H4GeNCl3 (space group #146) was studied in r²SCAN+rVV10, where its enthalpy of formation equals -0.78 eV atom⁻¹.
Within r²SCAN+D3(BJ), VW3Se8 (space group Pmm2) is found to have an enthalpy of formation of -0.65 eV atom⁻¹.